{"formula": "ZrTa2AlC2", "sg": "P63mc", "xc": "LDA", "remark": "doubtful: it includes the strain energy of another functional's geometry", "E_form [eV per atom]": -0.68}
{"formula": "Ba2ZnAl", "sg": "P4/mmm", "xc": "LAK", "E_form [eV per atom]": -0.09}
{"formula": "Zn2OS", "sg": "I-42d, #122", "xc": "BEEF-vdW", "E_form [eV per atom]": -1.13}
{"formula": "BaCaZn2Ag2", "sg": "P-3m1", "xc": "PBEsol", "E_form [eV per atom]": -0.25}